Calculated properties

Crystal	Space group	Case	Functional	E_vac − EF [eV]	experimental value
(101̄1) BaPt₂O₆ surface	P3̄1m	top layer 2 O, then Pt	DFT-r2SCAN	5.60	-
(0001) CsK₂ surface	P6₃/mmc	top layer Cs, then 3 K	DFT-r2SCAN	1.83	-
La2Fe2Si2C	C2/m	(20-1) surface, ending in Si over Fe	DFT-r2SCAN	4.44	-
alpha-Ta5Si3	I4/mcm	(001) surface, ending in 2 Ta over TaSi2	DFT-r2SCAN	4.24	-
LiB13C2	Imma	(011) surface, ending in Li over 2 B	DFT-r2SCAN	4.89	-
(100) Sr₃Au₄Si₄ surface	Immm	top layer Sr₃Au₄Si₄, then Sr₃Au₄Si₄	DFT-r2SCAN	3.56	-
(110) ScCu₄In surface	F4̄3m	top layer ScCu₂In, then 2 Cu	DFT-r2SCAN	4.02	-
(131) NdNiGa₂ surface	Cmmm	top layer Ni, then Ga	DFT-r2SCAN	3.78	-
(112̄1) β-diplatinum silicide surface	-	top layer Si, then Pt	DFT-r2SCAN	5.29	Pt2Si (I4/mmm): work function = 5.6 eV
(101) TbAg₂Si₂ surface	I4/mmm	top layer a half layer of Tb, then Ag	DFT-r2SCAN	2.85	-
La21Mn8C12Bi7	Fm-3m	(100) surface, ending in half a plane of C over 4 La	DFT-r2SCAN	2.75	-
(100) Ni₃Cu surface	Pm3̄m	top layer 2 Ni, then NiCu	DFT-r2SCAN	4.90	-